First-principles data

crystal  system  method  remark  result
diamond cubic Si  Al-Al pair (Al_Si–Al_Si), charge -1, spin 1/2, about D3d symmetry, nucleus: Si with 4 Si at 2.35 to 2.36 Å, 5.86 Å from the atom with the most spin, mean of 6 alike  r2SCAN on HSE06 geometries  -  net unpaired spin inside the atomic Voronoi polyhedron 0.012 electrons
single Ru adatom at an A step (with a square microfacet) of Rh(111)  -  r2SCAN+rVV10  functionals disagree on its spin; the slab's magnetism may be an artefact  E(step foot) − E(terrace) -1.221 eV